Calculated properties

Calculations on a Zn atom (bonded to 4 O; 3.79 Å from the defect) at interstitial H (charge +1; as a hydroxyl; nearest metals Zn at 2.4 Å, Zn at 2.5 Å, Zn at 2.5 Å, In at 2.7 Å and Ga at 2.9 Å) in amorphous InGaZnO₄ with DFT-r2SCAN (remark: not checked against measurements; a learned potential made the glass; without the cell's charged background, about 0.2 eV higher per unit of positive charge; with the core hole its sign may differ) yield an initial-state Zn 1s binding-energy shift (relative to its element's mean in the defect-free film) of 0.17 eV and an initial-state Zn 1s binding-energy shift (relative to the same atom without the defect) of 0.02 eV.